First-principles data

crystal, symmetry, system, functional, remark, gallium-69 contact hyperfine constant [MHz], ⁶⁹Ga anisotropic hyperfine parameter b (A∥ = a + 2b) [MHz]
beta-Ga2O3, C2/m, "W on Ga's site, charge 0, spin 3/2, on the Ga site with 6 O at a mean 2.00 Å, about Cs symmetry, nucleus: Ga with 4 O at 1.83 to 1.87 Å, 3.43 Å from the atom with the most spin, mean of 2 alike", r2SCAN on HSE06 geometries, the isotropic part lacks core polarization; in a test radical the isotropic part was over 25% off the all-electron value, 14.9, 0.61
α-GaN, -, "Mg-on-Ga substitution adjacent to a Mn-on-Ga substitution, charge 0, spin 3/2, about Cs symmetry, nucleus: Ga with 4 N at 1.93 to 2.01 Å, 3.18 Å from the atom with the most spin", PBEsol on HSE06 geometries, the isotropic part lacks core polarization, 17.7, 1.05